First-principles data

## AuScO₂ in R3̄m
HSE06 results
magnetic moment: 0.00 μB/atom

## Tl4V2O7 in P-3m1
r2SCAN+rVV10 results
magnetic moment: 0.00 μB/atom

## Ni₂BeGe₂ in P3̄m1
r²SCAN results
magnetic moment: 0.00 μB/atom

## Ru₄B₅ in P6₃/mmc
r²SCAN results
magnetic moment: 0.00 μB/atom

## Tl₃SbS₄ in I4̄3m
r2SCAN+rVV10 results
magnetic moment: 0.00 μB/atom

## KNb2Se4 in P-3m1
r²SCAN results
magnetic moment: 0.00 μB/atom

## RbSnTeCl in Pmm2
HSE06 results
magnetic moment: 0.00 μB/atom

## cesium nitrite in P2₁/c
r2SCAN+rVV10 results
magnetic moment: 0.00 μB/atom

## zirconium germanate in I4₁/a
r²SCAN results
magnetic moment: 0.00 μB/atom

## Mg₂Zr₅C₄N₂ in R3̄m
r²SCAN results
magnetic moment: 0.00 μB/atom

## strontium trisulfide in P4̄2₁m
r2SCAN+rVV10 results
magnetic moment: 0.00 μB/atom

## Ac₂Sn₂O₇ in Imma
r²SCAN results
magnetic moment: 0.00 μB/atom

## Zn2SiSb2I2 in P-4m2
r2SCAN+D4 results
magnetic moment: 0.00 μB/atom

## Cs2SrTa2O7 in I4/mmm
r²SCAN results
magnetic moment: 0.00 μB/atom

## Zr₄As₃Te₂ in P3̄m1
PBEsol results
magnetic moment: 0.00 μB/atom

## BaLa₄Pt₄Au in Cmcm
r2SCAN+rVV10 results
magnetic moment: 0.00 μB/atom

## Zr₂ON₂ in Ibca
r²SCAN results
magnetic moment: 0.00 μB/atom

## sodium orthovanadate in I4̄2m
r²SCAN results
magnetic moment: 0.00 μB/atom

## Ni3OsIr2Pt2 in P4mm
r²SCAN results
remark: the magnetic order is undecided
magnetic moment: 0.36 μB/atom

## Ba₄La₂NiO₈ in I4/mmm
r²SCAN results
magnetic moment: 0.00 μB/atom

## Ba₂NiMnO₆ in P3̄m1
r2SCAN+U results
magnetic moment: 0.00 μB/atom

## Ba3MgS3Cl2 in P63/mcm
r²SCAN results
magnetic moment: 0.00 μB/atom

## HfCr2Ga4 in I4/mmm
r²SCAN results
magnetic moment: 0.00 μB/atom

## LaAsS in Pnma
r²SCAN results
magnetic moment: 0.00 μB/atom